DFT results

crystal, symmetry, case, functional, remark, result
Mg6 S5 Se1, No. 12, -, r2SCAN+rVV10, -, calculated density 2.99 g/cm3; signed distance to the hull of all other phases (positive above) 7 meV per atom; E_coh 4.06 eV per atom
cubic VFeSb, -, -, r2SCAN, -, maximum local magnetic moment 1.82 μ_B; saturation magnetization 0.00 T; Fermi-level spin polarization magnitude 97 %
wurtzite zinc telluride, No. 186, -, a fit to the RPA's screening (on r2SCAN's bands), -, screening parameter 1.16 Å⁻¹
As1 Mg2 P3 Sn2(11-1) slab, No. 5, against: TiO2, "HSE06, as a correction to r2SCAN+rVV10", about 0.7 eV less on a face of like energy, ionisation potential at the HSE06 level 5.74 eV; electron affinity (EA) from the HSE06 hybrid functional 3.82 eV
hafnium carbodiimide, No. 60, Mn_Hf defect, "r2SCAN, against HSE06's band edges", -, acceptor ionization energy 1.57 eV; depth of the deepest CTL from the closest band edge 1.73 eV; peak emission energy Eem of the defect 1.43 eV; classical capture barrier 0.73 eV
K1 N1 Pt1, No. 131, -, r2SCAN, -, ΔHf -0.2 eV per atom
Al20 Gd11 Lu1 O48(100) slab, No. 22, -, r2SCAN, -, surface energy γ 1.7 J m⁻²
Al3 Ta1 Ti4(210) slab, No. 140, -, r2SCAN, -, work function 4.2 eV